| crystal | space group | theory | calculated gap between the highest occupied and lowest unoccupied levels [eV] |
|---|---|---|---|
| ZrIBr2 | Amm2 | HISS | 1.258 |